Computed values

According to r2SCAN, La₁₂Ni₆Zn (Im3̄) has a net spin moment of 0.00 μB/atom.